NaMgH3 (space group Pnma) was studied in an optimally tuned hybrid (PBE-based), where its calculated excess of the least direct gap over the band gap, by the optimally tuned hybrid equals 0.00 eV, its tuned share of exact exchange at short range equals 44.9 % and its spread of the Wannier function that it's tuned on equals 1.32 Å². Within r2SCAN+U+rVV10, SrCrHO2 (space group P4/mmm, No. 123) is found to have a net magnetic moment of 0.00 μB/atom.